compound & space group & system & method & result \\
\hline
Cs4Cu2Cd5S8 & C2 & - & DFT (r2SCAN) & modulus of rigidity (G) 10 GPa; Young's modulus 27 GPa \\
cubic actinium dihydride & Fm$\bar{3}$m & - & phonons alone in r2SCAN, at 300 K & electron λ$_{mfp}$ (300 K, r2SCAN) 9.6 nm \\
orthorhombic ordered Sn$_{0.5}$Ge$_{0.5}$Se$_{0.5}$S$_{0.5}$ & Pmc2$_1$ & - & r2SCAN+rVV10 & incompressibility 32 GPa \\
rhombohedral germanium dibromide & R$\bar{3}$m & gap: G0W0, wavelength: 248, period: 100, width: 30, height: 150 & r2SCAN+D4 with the gap of G0W0@r2SCAN, with independent particles & film refractive index at 248 nm 3.67; imaginary refractive index k of the film at 248 nm 1.03 \\
orthorhombic Sc$_2$BiTe & Pbcm & - & the bands' velocities (r2SCAN, with PBEsol's spin-orbit correction) & plasma frequency ω$_p$ (r²SCAN, with any spin-orbit correction) 2.95 eV \\
orthorhombic BeSnP$_2$ & Pna2$_1$ & - & DFT (r2SCAN) & magnetization M 0.0 μ_B/atom \\
cubic Mg$_3$VSe$_4$ & Pm$\bar{3}$m & - & r2SCAN+rVV10 & maximum on-site magnetic moment 2.59 μB; saturation magnetization 0.00 T; min(E$_{non}$-FM) − E$_{FM}$ -61 meV per magnetic atom \\
tetragonal Ti$_7$NbN$_8$SBr$_7$ & P4mm & wavelength: 850, thickness: 1500, diameter: 30, bias: 3, gap: HSE06, bands: hse06 & HSE06, with r2SCAN's spin-orbit correction & calculated bandgap of the photodiode absorber 0.97 eV \\